Computed values

Formula	Symmetry	Case	Theory	Remark	Calculated bandgap [eV]
PbIn$_{2}$HgCl$_{4}$	C2/m	-	HSE	-	1.96
Hf2MoPd	P4/mmm	(110) surface, 4.7 Å film	HISS	-	0.00
SrSn2Ge2	-	(11-20) film, about 10 Å thick (on the ordered crystal's own axes), with Pb for the outermost Sn	HSE	-	0.00
AgIn2SbTe2	Cmc21	-	HISS	-	0.66
Na2PtS2	Immm	-	GAM	-	0.93
Ag$_{2}$CaS$_{2}$(10$\bar{1}$1) slab	P$\bar{3}$m1	9.5 Å thick film	WC	-	1.03
Fe$_{2}$GdB$_{2}$	I4/mmm	-	HSEsol	-	0.00
Au$_{3}$Ba$_{6}$SbAs$_{2}$	Immm	-	HSE	-	0.90
Ga$_{2}$PdHf$_{6}$(10$\bar{1}$0) slab	P$\bar{6}$2m	6.7 Å thick film	GGA-PBEsol	-	0.00
Zn$_{2}$NiPd$_{3}$	Cmmm	-	r²SCAN	-	0.00
Zn$_{2}$SrF$_{6}$(010) slab	C2/m	6.0 Å thick film	r²SCAN	-	5.24
Ba2Sr6Ca	C2/m	(110) surface, 10.8 Å film	GGA-PBEsol	-	0.00
AgPdMgSr(11$\bar{2}$0) slab	R3m	4.6 Å thick film	HSE	-	0.00
ZnAu$_{5}$Sb	P4/mmm	-	GGA-PBEsol	-	0.00
V4GaGeC2	P-6m2	-	HSE12	-	0.00
Sc$_{5}$GeSe$_{5}$	C2/m	-	HSE	-	0.00
Al$_{6}$NiRu$_{3}$(010) slab	Amm2	8.6 Å thick film	HSE	-	0.00
Hf2Si	P-62m	-	HSE	-	0.00
Nb2WMo3	Cmmm	-	HISS	-	0.00
CsCl-type TlLa	-	-	r²SCAN	-	0.00
SnVTiTaS$_{8}$	P2/m	-	rev-vdW-DF2	-	0.00
Al$_{3}$RuNb$_{2}$(10$\bar{1}$0) slab	P6$_{3}$/mmc	4.5 Å thick film	HSE	-	0.00
GaCaLiN$_{2}$(010) slab	P2$_{1}$/c	13.8 Å thick film	r²SCAN	-	2.18
Co3Pt4Cu	P4/mmm	(110) surface, 5.7 Å film	HSE	-	0.00
TiZrN$_{2}$	I4$_{1}$/amd	-	HSE	-	0.00
V$_{3}$TiC$_{2}$P$_{2}$	P3m1	-	HSEsol	-	0.00
HgCu$_{2}$GeS$_{2}$Se$_{2}$(110) slab	Fmm2	11.2 Å thick film	HSE12	-	0.27
CrInCs$_{2}$I$_{6}$(110) slab	Fm$\bar{3}$m	16.6 Å thick film	HSE	not the ground state	1.26
GaZn$_{4}$Ba$_{5}$	P4/mmm	-	HSE12s	-	0.00
Ag2Cu3F8	C2/m	(110) surface, 15.3 Å film	HSE	doubtful: the cells may differ in a second way, such as a distortion that only some of them made, so their differences needn't come from the stated change	3.41
caesium ozonide(001) slab	P2$_{1}$/c	7.7 Å thick film	GGA-PBEsol	doubtful: the cells may differ in a second way, such as a distortion that only some of them made, so their differences needn't come from the stated change	0.66
strontium dioxide(100) slab	Immm	14.7 Å thick film	HLE17	-	2.75